Computed values

crystal & system & method & remark & log k (base 10, k in s⁻¹) for the surface reaction from the adsorbed state at 250 °C \\
\hline
amorphous SiO2 with 4.1 OH per nm² & reaction O-H* + RuCpEt(CO)2 → O-Ru(C5H5)(CO)2* + C2H6 (RuCpEt(CO)2 = dicarbonyl(cyclopentadienyl)(ethyl)ruthenium) at a full inhibitor layer of (dimethylamino)trimethylsilane (bound by SiMe3(NMe2) + H* → SiC3H9* + C2H7N; 2.8 per nm²), less one molecule per cell,, 1.45 nm² cell, gas at 10 Pa & transition-state theory on ωB97M-V//r2SCAN+rVV10 & not checked against measurements; a spectator ligand has slipped on or left its metal; one patch of a glass that a learned potential made; the slab has a lower form; with estimated vibrations & -14.6 \\